HSE06-D3(BJ) on r2SCAN+rVV10 geometries gives parallel bilayer InSe sliding from the AbbA BccB to the AbbA CaaC configuration (under a vertical pressure of 2 GPa, sites lettered from the bottom, anions in capitals) (remark: not checked against measurements) a change in the electrostatic potential step (vacuum above minus below) of 4.5 mV and a switchable 2D polarization (half the magnitude of the change in the vertical dipole per area) of 0.020 pC/m.
HSE06 on r2SCAN geometries predicts that an O atom (bonded to 1 In, 1 Ga and 1 Zn; 3.62 Å from the defect) at an O vacancy holding two H (charge 0; as two H on metals; the missing O was bonded to 3 Zn; nearest metals Zn at 1.6 Å, Zn at 2.1 Å, Zn at 2.3 Å, Zn at 3.1 Å and In at 3.7 Å) in amorphous InGaZnO₄ quenched at 270 K/ps (remark: such values missed their lab check; a learned potential made the glass) has a quadrupole coupling C_Q of ¹⁷O of 3.66 MHz.
ωB97M(2)//PBE0-D3(BJ) predicts that the gas-phase reaction Si(OMe)4 + H2O → Si(OH)(OMe)3 + MeOH (remark: not checked against measurements; the barrier from the reactants' complex may be much higher) has an activation enthalpy at 298 K (one step, from separated reactants) of 90.7 kJ/mol.
RPBE ΔSCF on r2SCAN+rVV10 geometries predicts that an N atom (in H7NSi3; bonded to 3 Si, and to Al of the surface) of reacted trisilylamine (split into H7NSi3 (on Al and Ni) and 2 × H (on Ni)) on clean (110)-oriented NiAl surface (coverage 1.08 per nm²) (remark: its lab check passed, but had no case like this; other products may be lower) has a core-level N 1s binding energy (from the Fermi level, calibrated to one measured line) of 397.74 eV.
DFT-HSE06 predicts that hafnium at an interstitial site in diamond cubic Si (net spin 3 μB at charge +1 and 2 μB at charge 0) (remark: the spin is unsure; such barriers missed their lab check, and real ones can be far lower) has a Marcus capture barrier (electron capture at charge +1) of 0.17 eV and a classical capture barrier from the configuration-coordinate curves (hole capture at charge 0) of 2.41 eV.
HSE06 on r2SCAN+rVV10 geometries gives tetragonal HfO₂ (P42/nmc) (clamped to the polar phase's (011) plane at -3% biaxial strain, in its own lowest orientation) (remark: not checked against measurements; the tetragonal cell is distorted, and is tetragonal only on average) a theoretical band gap of 6.33 eV.
ωB97M-V//ωB97X-D3(BJ) gives the gas-phase silylation reaction IrCl(CO)₃ + SiH₄ → Ir(SiH₃)(CO)₃ + HCl (remark: not checked against measurements) a reaction enthalpy at 298 K of 33.4 kJ/mol, a Gibbs energy of reaction at 100 °C and 1 bar of 28.8 kJ/mol, a Gibbs energy of reaction at 200 °C and 1 bar of 27.8 kJ/mol, a Gibbs energy of reaction at 300 °C and 1 bar of 26.7 kJ/mol and a Gibbs energy of reaction at 400 °C and 1 bar of 25.5 kJ/mol.
r2SCAN with spin–orbit coupling + Boltzmann transport with a constant mean free path gives Ni₂In₃ [P3̄m1] (r2SCAN structure) (remark: the same calculation in r2SCAN missed its lab check) an apparent carrier density from the size of the mean Hall coefficient at 295 K of 2.81 ×10²² cm⁻³ and a Hall mobility at 295 K per nm of mean free path of 1.52 cm²/(V s).
r2SCAN ΔSCF gives an O atom (neighbours In at 2.11 Å (which has 6 O), In at 2.13 Å (6 O), In at 2.19 Å (6 O), In at 2.37 Å (6 O)) in amorphous In-Ga-Zn oxide (In:Ga:Zn = 3:1:1) (defect-free, quenched sample 3) (remark: not checked against measurements; a learned potential made the glass) a core-level O 1s binding-energy shift (relative to its element's mean in the defect-free film) of -0.22 eV.
LAK on r2SCAN geometries gives an O atom (bonded to 1 In and 3 Zn; 3.95 Å from the defect) at interstitial H (charge +1; as a hydroxyl; nearest metals Zn at 2.5 Å, In at 2.6 Å, In at 2.6 Å, Zn at 2.6 Å and Zn at 2.9 Å) in non-crystalline In-Zn oxide of metal composition In:Zn = 1:1 (remark: such values missed their lab check; a learned potential made the glass; includes a lasting rearrangement of the glass) a quadrupole coupling C_Q of ¹⁷O of -1.43 MHz.
DFT-r2SCAN gives vacancy-mediated germanium diffusion on the silicon sublattice in 4H-SiC (path: the lowest for long-range travel within one plane, charge -2) (remark: a rival form or path lies close; the pair may not be bound; the supercell may bias an open shell's anisotropy; not checked against measurements) a slope of the migration barrier with tensile biaxial strain in the (001) plane of 37 meV/%, a slope of the migration barrier with tensile strain under uniaxial stress along [100] (minimum over orientations) of -73 meV/% and a slope of the migration barrier with tensile strain under uniaxial stress along [100] (maximum over orientations) of 171 meV/%.
ωB97M-V/SMD//B3LYP-D4 gives the aqueous cleavage of the Si-Si bond of SiH2(OH)-SiH2F (a cluster model of silicon) by OH⁻ (3 further explicit waters, etchant at 1 mol/L, associative path) (remark: this method missed its lab check) a gas-phase electronic part of the Gibbs energy barrier at 25 °C of 31.6 kJ/mol, a continuum solvation part of the Gibbs energy barrier at 25 °C of 7.9 kJ/mol, a zero-point part of the Gibbs energy barrier at 25 °C of -1.1 kJ/mol, a thermal enthalpy part of the Gibbs energy barrier at 25 °C of -4.0 kJ/mol and an entropic (-TΔS) part of the Gibbs energy barrier at 25 °C of 9.1 kJ/mol.